First-principles data

## rock salt AlN with Sc on 41.7% of the cation sites, stress-free, one quasi-random Al28Sc20N48 cell
DFT (LDA) results
unit-cell parameter a: 4.213 Å

## wurtzite AlN with La on 4.17% of the cation sites, stress-free, one quasi-random Al46La2N48 cell
DFT (LDA) results
remark: not checked against measurements
unit-cell parameter a: 3.122 Å
cell parameter c: 4.998 Å

## Hf-substituted anatase TiO2 (1 Hf on Ti sites per 8 formula units), (001) thin film, 0% in-plane biaxial strain, P-42m, ideal anatase cell setting with a ≤ b
DFT (LDA) results
remark: not checked against measurements
cell parameter a: 3.767 Å
lattice parameter b: 3.767 Å
unit-cell edge length c: 9.617 Å
volume per formula unit: 34.12 Å^3

## charge-compensated Y/Ti co-doped polar orthorhombic Hf0.5Zr0.5O2 (Pca2_1) with Y on 12.5% and Ti on 6.25% of cation sites and vacancies on 3.12% of O sites, σ = 0, single SQS configuration, Hf13Zr13Y4Ti2O62
DFT-HSE06 results
remark: not checked against measurements; the polar phase is strongly distorted
unit-cell parameter a: 5.219 Å
lattice constant b: 5.092 Å
cell parameter c: 5.101 Å

## HfNi4P2 (P42/mnm, #136)
DFT-r2SCAN results
a-axis lattice constant: 6.873 Å
cell parameter along the c axis: 3.530 Å

## polar orthorhombic (Pca21) ZrO2 with Sr on 6.25% of the cation sites and compensating vacancies on 3.12% of the O sites, with the dopants filling adjacent cation planes in turn, normal to the polar phase's c axis, stress-free, Zr30Sr2O62 cell
DFT (LDA) results
remark: not checked against measurements
unit-cell parameter a: 5.213 Å
lattice constant b: 5.042 Å
cell parameter c: 5.081 Å

## TiO2:Ge (rutile, 1 Ge_Ti in 16 f.u.), stress-free, space group Fmmm, the ideal rutile cell's axes a ≤ b
DFT-PBEsol results
remark: not checked against measurements
cell parameter a: 4.584 Å
lattice parameter b: 4.584 Å
unit-cell edge length c: 2.938 Å
volume per formula unit: 30.86 Å^3
maximum absolute deviation of the lattice angles α, β, γ from 90°: 0.1 deg

## Mg3In (P63/mmc, #194)
DFT-r2SCAN results
a-axis lattice constant: 6.301 Å
cell parameter along the c axis: 5.162 Å

## Sb-doped wurtzite AlN with Sb on 33.3% of cation sites, σ = 0, single SQS configuration, Al32Sb16N48
DFT-HSE06 results
remark: not checked against measurements
unit-cell parameter a: 3.270 Å
cell parameter c: 5.337 Å

## Zr2InC MAX phase (P63/mmc, #194)
DFT-r2SCAN results
a-axis lattice constant: 3.363 Å
cell parameter along the c axis: 15.037 Å
observed: a = 3.34, c = 14.91 Å (MAX phase)

## layered hexagonal AlN co-doped with 4.17 cat% Mg and 4.17 cat% Hf, held flat, σ = 0, single SQS configuration, Al44Mg2Hf2N48
DFT-PBEsol results
remark: not checked against measurements
unit-cell parameter a: 3.331 Å
cell parameter c: 4.176 Å

## Cr-doped wurtzite AlN with Cr on 8.33% of cation sites, σ = 0, single SQS configuration, Al44Cr4N48
DFT-PBEsol results
remark: not checked against measurements
unit-cell parameter a: 3.128 Å
cell parameter c: 4.972 Å

## random zinc-blende Al0.5In0.5As alloy
DFT-r2SCAN results
a-axis lattice parameter: 5.888 Å
average Al-As bond length: 2.477 Å
average As-In bond length: 2.628 Å

## charge-compensated La/Al co-doped polar orthorhombic HfO2 (Pca2_1) with La on 3.12% and Al on 3.12% of cation sites and vacancies on 1.56% of O sites, σ = 0, single SQS configuration, Hf30LaAlO63
DFT-PBEsol results
remark: not checked against measurements
unit-cell parameter a: 5.228 Å
lattice constant b: 5.008 Å
cell parameter c: 5.061 Å

## La2InGe2 (P4/mbm, #127)
DFT-r2SCAN results
a-axis lattice constant: 7.718 Å
cell parameter along the c axis: 4.453 Å

## rock-salt MgO with 4 Be for Mg in 16 formula units, one quasi-random cell, (111) film clamped to the lattice of TiN, space group P1, pseudocubic axes a ≤ b ≤ c
DFT-PBEsol results
remark: not checked against measurements; for one orientation of the dopants
cell parameter a: 4.179 Å
lattice parameter b: 4.187 Å
unit-cell edge length c: 4.212 Å
volume per formula unit: 18.41 Å^3
maximum absolute deviation of the lattice angles α, β, γ from 90°: 1.8 deg

## Pca2₁ ZrO2 with 12.5% Ga on cation sites, compensated by vacancies on 3.12% of O sites, (111) film, +2% epitaxial strain, one Zr28Ga4O62 SQS supercell
DFT-PBEsol results
remark: not checked against measurements; the polar phase is strongly distorted
unit-cell parameter a: 5.278 Å
lattice constant b: 5.049 Å
cell parameter c: 5.125 Å

## wurtzite GaN with La on 33.3% of the cation sites, (0001) film at -2% biaxial strain, one quasi-random Ga32La16N48 cell
DFT-r2SCAN results
remark: not checked against measurements
unit-cell parameter a: 3.376 Å
cell parameter c: 5.635 Å

## layered hexagonal GaN co-doped with 16.7 cat% Zn and 16.7 cat% Si, held flat, σ = 0, single SQS configuration, Ga32Zn8Si8N48
DFT-r2SCAN results
remark: not checked against measurements
unit-cell parameter a: 3.274 Å
cell parameter c: 4.690 Å

## GaN, layered hexagonal, buckling suppressed by constraint, Sc dopant on 25% of cation sites, Ga36Sc12N48 SQS supercell, one configuration, coherent with wurtzite (0001) at +3% biaxial strain
r2SCAN+rVV10 results
remark: not checked against measurements
unit-cell parameter a: 3.365 Å
cell parameter c: 4.661 Å

## perovskite SrTiO3 with 2 Ga for Ti and 1 O vacancy in 8 formula units, lowest arrangement found, stress-free, space group Pm, pseudocubic axes a ≤ b ≤ c
DFT-PBEsol results
remark: not checked against measurements; its symmetry isn't settled
cell parameter a: 3.873 Å
lattice parameter b: 3.886 Å
unit-cell edge length c: 3.893 Å
volume per formula unit: 58.60 Å^3
avg. ∠M–X–M (X = anion linking MX₆ octahedra): 171.2 deg

## Sr5Al9 (R-3m, #166)
DFT-r2SCAN results
a (hexagonal axes): 5.857 Å
lattice parameter c (hexagonal setting): 35.660 Å

## anatase-phase TiO2 with 1 Ba substituted for Ti and 2 H inserted interstitially in a cell of 16 formula units, lowest-energy config. found, stress σ = 0, s.g. C2, ideal anatase axes a ≤ b
r2SCAN+rVV10 results
remark: not checked against measurements
cell parameter a: 3.760 Å
lattice parameter b: 3.760 Å
unit-cell edge length c: 10.205 Å
volume per formula unit: 36.06 Å^3
maximum absolute deviation of the lattice angles α, β, γ from 90°: 0.5 deg

## anatase polymorph of TiO2 with substitution of 1 Ti by Sc and 1 O by F in every 16 formula units, most stable arrangement identified, unstressed, Pmm2 (No. 25), ideal anatase frame with a ≤ b
DFT-PBEsol results
remark: not checked against measurements
cell parameter a: 3.784 Å
lattice parameter b: 3.784 Å
unit-cell edge length c: 9.618 Å
volume per formula unit: 34.43 Å^3